Calculated properties

| Compound | Space group | Case | expt. | Method | Remark | ΔHf [eV per atom] |
|---|---|---|---|---|---|---|
| Ca₃GeI₈ | R3̄m | - | - | r2SCAN+rVV10 | - | -1.46 |
| Ca₃PtZn₃ intermetallic | C2/m | - | - | r2SCAN meta-GGA | - | -0.51 |
| ordered Zr₂Ge₀.₅Si₀.₅ | P4/mcc | - | - | r2SCAN meta-GGA | - | -0.82 |
| VMo0.75P0.25O5 | P4/n | random alloy | - | r2SCAN+U+rVV10 | - | -2.17 |
| ZnSiAs1.5P0.5 | I-42d | random alloy | - | r2SCAN meta-GGA | - | -0.30 |
| B₀.₉₆₇Ga₀.₀₃₃P | P6₃mc | random substitutional alloy | - | r2SCAN meta-GGA | - | -0.44 |
| calcium tantalum oxide (Ca₂Ta₂O₇) | Fd3̄m | - | - | r2SCAN meta-GGA | - | -3.31 |
| HfSe1.926O0.074 | P-3m1 | random alloy | - | r2SCAN+rVV10 | The cell didn't keep the structure that is given, since its atoms moved up to 0.9 Å from their sites, so its values are those of a distorted form | -1.61 |
| strontium selenide (Sr₄Se₃) | R3̄m | - | - | r2SCAN+rVV10 | - | -2.00 |
| Ni₀.₇₅Cu₂.₂₅Pt | Pm3̄m | random substitutional alloy | - | r2SCAN meta-GGA | - | -0.11 |
| Sc₀.₅In₁.₅Ge₂O₇ | C2/m | random substitutional alloy | - | r2SCAN meta-GGA | - | -2.07 |
| palladium telluride (PdTe₂) | Cmc2₁ | - | PdTe2 (P-3m1): formation enthalpy = -75.75 kJ/mol (298.15 K, solution calorimetry) | r2SCAN+rVV10 | - | -0.32 |
| barium indium ruthenium oxide (Ba₂InRuO₆) | P3̄m1 | - | - | r2SCAN meta-GGA | - | -2.19 |
| GaOF | Pmmn | - | - | r2SCAN+rVV10 | - | -2.44 |
| UTeS | Pnma | - | - | r2SCAN meta-GGA | - | -1.47 |
| Mg0.75Mn0.25Te | P63mc | random alloy | - | r2SCAN+rVV10 | - | -0.90 |
| Mg₀.₇₃₃Zn₀.₂₆₇SiAs₂ | I4̄2d | random substitutional alloy | - | r2SCAN meta-GGA | - | -0.38 |
| Ba0.75Ca0.25Zn2Si2 | I4/mmm | random alloy | - | r2SCAN meta-GGA | - | -0.34 |
| FeTe2O5Br | P21/c | - | - | r2SCAN+U+rVV10 | - | -1.22 |
| Ba4RhCu | P2/m | - | - | r2SCAN+rVV10 | - | -0.07 |
| V₀.₂₅Ta₀.₇₅B₂ | P6/mmm | random substitutional alloy | - | r2SCAN meta-GGA | - | -0.70 |
| Ga0.875Mo0.125P | F-43m | random alloy | - | r2SCAN meta-GGA | - | -0.39 |
| Co₀.₂₅Ga₀.₇₅Pt₃ | Pm3̄m | random substitutional alloy | - | r2SCAN meta-GGA | - | -0.36 |
| C₁₀H₁₀O₅Pb | P1̄ | - | - | r2SCAN+rVV10 | - | -0.50 |